Relaxed structures from a DFT study of the step RuCp2 → Ru(C5H5)* + C5H5* on bare Al(111)

They can include metastable forms, forms that only their symmetry keeps from distorting, and reference structures, such as a clean host or a free molecule. Many lattices were held, and may come from another functional. Learned potentials proposed many of the starting structures, and made any amorphous part.

A slab (64 Al, 10 C, 10 H and 1 Ru atoms), relaxed in r2SCAN+rVV10 with the first 32 atoms held:
85
Lattice="11.281 0 0 -5.6405 9.7696 0 0 0 20" pbc="T T F"
Al 0 1.628 4.75
Al 2.82 1.628 4.75
Al 5.641 1.628 4.75
Al 8.461 1.628 4.75
Al -1.41 4.071 4.75
Al 1.41 4.071 4.75
Al 4.23 4.071 4.75
Al 7.051 4.071 4.75
Al -2.82 6.513 4.75
Al 0 6.513 4.75
Al 2.82 6.513 4.75
Al 5.641 6.513 4.75
Al -4.23 8.956 4.75
Al -1.41 8.956 4.75
Al 1.41 8.956 4.75
Al 4.23 8.956 4.75
Al 1.41 0.814 7.053
Al 4.23 0.814 7.053
Al 7.051 0.814 7.053
Al 9.871 0.814 7.053
Al 0 3.257 7.053
Al 2.82 3.257 7.053
Al 5.64 3.257 7.053
Al 8.461 3.257 7.053
Al -1.41 5.699 7.053
Al 1.41 5.699 7.053
Al 4.23 5.699 7.053
Al 7.051 5.699 7.053
Al -2.82 8.141 7.053
Al 0 8.141 7.053
Al 2.82 8.141 7.053
Al 5.641 8.141 7.053
Al 2.796 0.007 9.337
Al 8.431 0.023 9.332
Al 9.875 2.428 9.336
Al 4.234 2.454 9.333
Al 7.058 2.459 9.331
Al 2.79 4.923 9.336
Al 5.633 4.899 9.345
Al 8.45 4.868 9.324
Al 4.184 7.333 9.332
Al 7.058 7.309 9.333
Al 5.582 0.023 9.357
Al 11.274 0.009 9.398
Al 1.394 2.45 9.392
Al -0.025 4.922 9.35
Al 1.355 7.337 9.367
Al -1.417 7.352 9.401
Al 5.767 1.704 11.617
Al -1.346 3.96 11.601
Al 1.391 4.179 11.635
Al 4.286 4.162 11.617
Al -2.804 6.356 11.604
Al 5.585 6.43 11.649
Al -4.389 8.674 11.625
Al 4.132 8.917 11.608
Al 1.311 9.014 11.585
Al 8.578 1.597 11.679
Al 2.98 1.925 11.651
Al 7.113 4.035 11.667
Al 2.751 6.56 11.753
Al -1.537 9.052 11.809
Al 0.28 1.465 11.927
Al -0.074 6.575 11.935
Ru 2.267 0.309 13.232
C 0.199 6.384 14.25
C 1.439 7.089 14.327
H -0.22 4.192 14.439
C 1.893 4.848 14.415
C 0.51 4.99 14.381
C 2.479 6.152 14.364
H 1.552 8.165 14.368
H 2.438 3.916 14.497
H 3.531 6.377 14.492
H -0.772 6.818 14.469
H -3.415 7.678 15.024
C -3.38 8.758 15.067
H -1.181 9.203 15.11
H 5.739 9.328 15.138
C -4.505 9.63 15.121
C -2.2 9.565 15.094
C 1.621 1.206 15.196
C 3.045 1.162 15.19
H 3.715 2.007 15.265
H 1.014 2.093 15.302

A slab (64 Al, 10 C, 10 H and 1 Ru atoms), relaxed in rev-vdW-DF2 with the first 32 atoms held:
85
Lattice="11.281 0 0 -5.6405 9.7696 0 0 0 20" pbc="T T F"
Al 0 1.628 4.75
Al 2.82 1.628 4.75
Al 5.641 1.628 4.75
Al 8.461 1.628 4.75
Al -1.41 4.071 4.75
Al 1.41 4.071 4.75
Al 4.23 4.071 4.75
Al 7.051 4.071 4.75
Al -2.82 6.513 4.75
Al 0 6.513 4.75
Al 2.82 6.513 4.75
Al 5.641 6.513 4.75
Al -4.23 8.956 4.75
Al -1.41 8.956 4.75
Al 1.41 8.956 4.75
Al 4.23 8.956 4.75
Al 1.41 0.814 7.053
Al 4.23 0.814 7.053
Al 7.051 0.814 7.053
Al 9.871 0.814 7.053
Al 0 3.257 7.053
Al 2.82 3.257 7.053
Al 5.64 3.257 7.053
Al 8.461 3.257 7.053
Al -1.41 5.699 7.053
Al 1.41 5.699 7.053
Al 4.23 5.699 7.053
Al 7.051 5.699 7.053
Al -2.82 8.141 7.053
Al 0 8.141 7.053
Al 2.82 8.141 7.053
Al 5.641 8.141 7.053
Al 5.593 0.02 9.426
Al 8.444 0.029 9.401
Al 9.869 2.424 9.395
Al 4.238 2.454 9.394
Al 7.052 2.465 9.399
Al -0.018 4.904 9.399
Al 2.8 4.923 9.386
Al 5.63 4.904 9.421
Al 8.447 4.862 9.391
Al 1.359 7.33 9.421
Al 4.186 7.334 9.385
Al 7.059 7.304 9.385
Al -2.829 9.763 9.378
Al 0 0.016 9.477
Al 1.394 2.431 9.462
Al -1.409 7.34 9.459
Al -1.296 3.927 11.728
Al 4.314 4.149 11.743
Al 1.426 4.17 11.722
Al -2.76 6.333 11.725
Al -4.355 8.649 11.71
Al 4.167 8.887 11.727
Al 1.327 8.991 11.702
Al 8.629 1.57 11.836
Al 5.804 1.693 11.75
Al 3.012 1.909 11.752
Al 7.153 4.013 11.821
Al 5.62 6.405 11.787
Al 2.774 6.547 11.912
Al -1.498 9.019 11.942
Al 0.303 1.442 12.112
Al -0.048 6.559 12.146
Ru 2.297 0.282 13.347
C 0.251 6.365 14.438
C 2.547 6.176 14.51
C 1.484 7.098 14.493
H 1.578 8.185 14.534
H 2.555 3.928 14.629
H -0.126 4.152 14.611
C 1.985 4.856 14.568
C 0.594 4.97 14.552
H 3.604 6.423 14.628
H -0.729 6.78 14.689
H -3.364 7.622 15.122
C -3.337 8.711 15.17
H -1.128 9.175 15.222
C -2.158 9.53 15.206
C -4.474 9.576 15.233
C 3.075 1.129 15.316
C 1.645 1.161 15.322
H 5.764 9.263 15.254
H 1.026 2.049 15.445
H 3.743 1.985 15.402

A slab (64 Al, 10 C, 10 H and 1 Ru atoms), relaxed in PBEsol with the first 32 atoms held:
85
Lattice="11.281 0 0 -5.6405 9.7696 0 0 0 20" pbc="T T F"
Al 0 1.628 4.75
Al 2.82 1.628 4.75
Al 5.641 1.628 4.75
Al 8.461 1.628 4.75
Al -1.41 4.071 4.75
Al 1.41 4.071 4.75
Al 4.23 4.071 4.75
Al 7.051 4.071 4.75
Al -2.82 6.513 4.75
Al 0 6.513 4.75
Al 2.82 6.513 4.75
Al 5.641 6.513 4.75
Al -4.23 8.956 4.75
Al -1.41 8.956 4.75
Al 1.41 8.956 4.75
Al 4.23 8.956 4.75
Al 1.41 0.814 7.053
Al 4.23 0.814 7.053
Al 7.051 0.814 7.053
Al 9.871 0.814 7.053
Al 0 3.257 7.053
Al 2.82 3.257 7.053
Al 5.64 3.257 7.053
Al 8.461 3.257 7.053
Al -1.41 5.699 7.053
Al 1.41 5.699 7.053
Al 4.23 5.699 7.053
Al 7.051 5.699 7.053
Al -2.82 8.141 7.053
Al 0 8.141 7.053
Al 2.82 8.141 7.053
Al 5.641 8.141 7.053
Al -0.003 0.016 9.443
Al 2.806 0.002 9.367
Al 5.588 0.018 9.399
Al 8.437 0.023 9.369
Al 1.393 2.446 9.437
Al 9.873 2.427 9.367
Al 4.236 2.45 9.363
Al 7.056 2.46 9.361
Al -0.016 4.911 9.381
Al 2.793 4.923 9.374
Al 5.636 4.9 9.375
Al 8.453 4.868 9.356
Al -4.22 7.31 9.359
Al 1.363 7.335 9.406
Al 4.185 7.331 9.362
Al -1.415 7.352 9.427
Al 8.598 1.589 11.747
Al 5.781 1.695 11.675
Al 2.998 1.909 11.706
Al -1.324 3.949 11.666
Al 7.131 4.027 11.724
Al 4.308 4.149 11.664
Al 1.409 4.171 11.718
Al -2.786 6.355 11.663
Al 5.605 6.422 11.698
Al -4.364 8.668 11.672
Al 4.154 8.906 11.668
Al 1.326 9.006 11.66
Al 2.775 6.547 11.868
Al -1.52 9.045 11.904
Al 0.287 1.456 12.027
Al -0.058 6.576 11.956
Ru 2.264 0.305 13.309
C 2.556 6.089 14.315
C 0.271 6.346 14.312
C 1.515 7.04 14.346
H 2.496 3.836 14.411
H -0.176 4.148 14.442
C 1.956 4.786 14.353
C 0.567 4.947 14.379
H 3.62 6.302 14.449
H 1.641 8.124 14.406
H -0.707 6.791 14.52
H -3.465 7.647 15.044
C -3.418 8.736 15.095
C -2.226 9.531 15.145
C -4.538 9.622 15.145
C 1.605 1.195 15.242
H -1.202 9.154 15.172
H 5.692 9.329 15.152
C 3.033 1.135 15.252
H 3.716 1.979 15.352
H 1.002 2.097 15.361
